Computed values

ZnSb2O3Cl2 in R32, No. 155 by r2SCAN+D4 (remark: without LO-TO splitting) → highest optical phonon frequency at Γ 710 cm⁻¹
Sr5Au2O8 in I4/mmm, No. 139 by r2SCAN → ε(0) 13
RbAgHfTe3 in Cmcm, No. 63 by HSE06 → computed Eg 0.4 eV
Ba2InTaO6 in Fm-3m, No. 225 by r2SCAN+rVV10 → computed smallest direct band-gap energy Eg,dir 4.86 eV